First-principles data

| Formula | Space group | Functional | Mean atoms-in-molecules (AIM) basin volume for La [Å3] | Mean atoms-in-molecules (AIM) basin volume for Ni [Å3] | Mean atoms-in-molecules (AIM) basin volume for Cu [Å3] | Mean atoms-in-molecules (AIM) basin volume for Si [Å3] |
|---|---|---|---|---|---|---|
| La2NiCu3Si4 | P-4m2 | r2SCAN meta-GGA | 20.3 | 14.5 | 14.2 | 17.6 |